HSE06 run on ordered MnI2.5Br0.5 [Pm] finished: computed minimum direct band gap = 0.40 eV
r2SCAN run on Mg4NiAg3 [P4/mmm] finished: elastic tensor component C11 = 102 GPa, elastic tensor component C12 = 60.8 GPa, elastic tensor component C13 = 68.4 GPa, elastic tensor component C33 = 86.4 GPa, elastic tensor component C44 = 59.2 GPa, elastic tensor component C66 = 51.2 GPa
r²SCAN+U run on Ra2NiNpO6 [Fm-3m] finished: width of the fully spin-polarized energy window below the VBM = 0.36 eV, energy of the other spin channel's band edge above the conduction band minimum = 0.48 eV
r²SCAN+U run on MnSc2CrO6 [P21/c] finished: closest Mn–O contact distance = 1.91 Å, closest Cr–O contact distance = 1.97 Å, closest Sc–O contact distance = 2.03 Å